Calculated properties

Q: What does TASK give for the barium lutetium oxide Ba₃Lu₄O₉ (R32, no. 155)?
A: The electron band mass is 2.28 m0.